{"compound": "hexagonal Mn6SnBi", "space_group": "P-6m2", "method": "PET-OMat-S (machine-learned potential)", "formation enthalpy [eV/atom]": 0.2}
{"compound": "tetragonal MnFePtCo", "space_group": "P4mm", "method": "PBE", "V/N [Å^3/atom]": 13}
{"compound": "HfTiO4", "space_group": "I-4m2", "method": "SCAN", "remark": "doubtful", "electron effective mass [m0]": 0.81}
{"compound": "orthorhombic ordered Hg0.5Zn0.5S0.5Te0.5", "space_group": "Pmm2", "system": "(001) biaxial strain, ε = +1.6%", "method": "PET-OMat-S+D3(BJ) (machine-learned potential)", "remark": "without LO-TO splitting", "highest phonon wavenumber at q = 0 (without LO–TO splitting) [cm⁻¹]": 236}